First-principles data

According to perturbation theory for phonon-assisted absorption (PBEsol, moved to HSE06's band edges), SrAlSiH (space group P3m1) has an absorption coefficient for phonon-assisted transitions just above the energy gap of 129.9 per cm and a 10 K absorption coefficient for phonon-assisted transitions at hν − E_g = 0.2 eV of 57.5 per cm.